Computed values

Compound & Space group & System & Theory & Remark & Rigid ΔW$_{sep}$ per Li atom (doped minus pure crystal) [eV] & Maximum traction under rigid separation [GPa] & Relative change in maximum cleavage stress compared with the pristine crystal [%] \\
\hline
metallic rhodium & Fm$\bar{3}$m & cleavage along a (111) plane doped with Li at Rh sites, 4.0 Li per nm² or 1 per 4 primitive cells of the plane, neutral cell, cut between atomic planes 2.19 Å apart & r²SCAN & not checked against measurements & -0.29 & 31.9 & -7.6 \\